Computed values

| Compound | Space group | System | Method | Remark | Result |
|---|---|---|---|---|---|
| La₈P₄Se₂S | C2/m | -0.8% uniaxial deformation along [010] | PBEsol | - | average volume per atom 27.8 Å3/atom |
| FeNi | Pmma | - | PBEsol | - | μ_orb of the most magnetic element 0.052 μB |
| Mn-Fe-Pd compound MnFePd₂ | I4/mmm | at the lattice parameters of TiFePd₂ | PBEsol | - | net magnetic moment μ 1.82 Bohr magnetons per atom |
| BaGa2GeO6 | R-3 | - | HSE06 | - | calculated band gap 5.18 eV |
| Cd-Zr-Mo compound CdZr₂Mo | P4/mmm | - | LAK | - | density of states N(E) averaged over approximately EF ± 0.2 eV 0.821 states/eV per atom |
| Ta-Ti-Nb-Pd compound TaTiNb₅Pd | Immm | -2.4% uniaxial deformation along [100] | PBEsol | - | density of states N(E) averaged over approximately EF ± 0.2 eV 1.240 states/eV per atom; E(ε) − E(0) 4.629 meV atom⁻¹; applied uniaxial stress (σ > 0 for tension) -3.701 GPa |
| titanium antimonide Ti₇Sb | I4/mmm | - | PBEsol | - | formation energy from the elements -0.18 eV atom⁻¹ |
| Ca₃BaLiB₃N₆ | R3̄m | at the lattice parameters of LiBaSr₃B₃N₆ | HSE06 | - | average nearest-neighbor distance 1.811 angstrom; average of the 6 shortest interatomic distances from the Ca site 2.662 angstrom |
| cobalt molybdenum arsenide CoMoAs₂ | P6₃/mmc | - | HSE06 | - | formation energy from the elements -0.24 eV atom⁻¹ |
| barium niobium arsenide BaNbAs₂ | P6₃/mmc | - | HSE06 | doubtful: it includes the strain energy of another functional's geometry | formation energy from the elements -0.82 eV atom⁻¹ |
| SnLi₂GeS₄ | Cm | - | LDA | doubtful: it includes the strain energy of another functional's geometry | formation energy from the elements -0.90 eV atom⁻¹ |
| hafnium molybdenum zirconium nitride HfMoZr₄N₆ | Pm | +2.4% uniaxial deformation along [001] | HISS+SOC | - | density of states N(E) averaged over approximately EF ± 0.4 eV 0.254 states/eV per atom |